Computed values

Q: What does DFT (LDA) give for a neutral interstitial H atom (Hᵢ) in rhombohedral SnGe₁₃ (R3m) (supercell of 42 atoms, under tin-rich conditions) (remark: doubtful: it includes the strain energy of another functional's geometry)?
A: The formation energy is 1.19 eV.

Q: What does r2SCAN+D3(BJ) give for a neutral S vacancy (6-fold site) in Bi2Sb2S3Te3 (C2/m) (30-atom cell, from the pure elements)?
A: The formation energy is 2.36 eV.

Q: What does vdW-DF-C09 give for a neutral Nb vacancy defect (Vac_Nb) in monoclinic NbHfSeTe₃ (Pm) (24-atom supercell, referenced to the pure elements) (remark: doubtful: it includes the strain energy of another functional's geometry)?
A: The formation energy is 2.57 eV.

Task: estimate the DFT-HSE06 result for a neutral Al vacancy defect (Vac_Al) (site 1 of 3) in tetragonal Al₄Ba₂Si₃Ge (P4̄m2) (30-atom supercell, referenced to the pure elements) (remark: doubtful: it includes the strain energy of another functional's geometry).
Answer: formation energy -0.12 eV

Task: estimate the DFT-PBEsol result for a neutral Ir-on-Ni antisite (Ir_Ni) (5-fold site) in tetragonal IrNi₃La₂Ge₄ (P4mm) (30-atom supercell, referenced to the pure elements).
Answer: formation energy -0.05 eV

Task: estimate the HSE06+D3(BJ) result for a neutral I-on-Te antisite (3-fold site) in β-TeI (C2/m) (24-atom cell, I-rich) (remark: doubtful: it includes the strain energy of another functional's geometry).
Answer: formation energy 0.24 eV

Q: What does DFT-r2SCAN give for a neutral Sc vacancy defect (Vac_Sc) (13-fold site) in monoclinic Pd₄Sc₅Ge₆ (C2/m) (30-atom supercell, referenced to the pure elements)?
A: The formation energy is 3.46 eV.

Task: estimate the r2SCAN+SOC result for a neutral In vacancy defect (Vac_In) (site 1 of 2) in tetragonal In₃AuPd₁₂ (P4/mmm) (32-atom supercell, referenced to the pure elements) (remark: doubtful: it includes the strain energy of another functional's geometry).
Answer: formation energy 3.41 eV

Q: What does PET-OMat-S (machine-learned potential) give for a neutral Gd vacancy defect (Vac_Gd) in tetragonal Co₂GdSi₂ (I4/mmm) (40-atom supercell, referenced to the pure elements)?
A: The formation energy is 3.88 eV.

Task: estimate the DFT-r2SCAN result for a neutral Al vacancy defect (Vac_Al) in orthorhombic AlAg₂Ca₅ (Fmmm) (32-atom supercell, referenced to the pure elements).
Answer: formation energy 1.13 eV

Q: What does PET-OMat-S (machine-learned potential) give for a neutral Nb vacancy defect (Vac_Nb) in rhombohedral Ni₃Nb₂Si (R3̄m) (24-atom supercell, referenced to the pure elements)?
A: The formation energy is 2.12 eV.

Q: What does MACE-MPA-0 (machine-learned potential) give for a neutral Pt vacancy defect (Va_Pt) (site 4 of 5) in tetragonal Pt₁₄CoV (P4/mmm) (32-atom supercell, referenced to the pure elements)?
A: The formation energy is 1.26 eV.